{"formula": "NbW", "case": "slab cut parallel to the (100) plane, about 10 Å thick, with Ta for the outermost Nb", "xc": "LDA", "theoretical VBM–CBM gap [eV]": 0.00}
{"formula": "ordered W0.5Mo0.5O3", "sg": "Pm", "case": "two-dimensional structure, 2 layers", "xc": "HSE06@PBE", "theoretical VBM–CBM gap [eV]": 2.23}
{"formula": "Cl2IY3", "case": "two-dimensional structure", "xc": "HSE", "theoretical VBM–CBM gap [eV]": 0.00}
{"formula": "PtSeTe", "sg": "P3m1", "case": "(11-20) surface plane, 7.8 Å film", "xc": "GGA-PBEsol", "theoretical VBM–CBM gap [eV]": 0.00}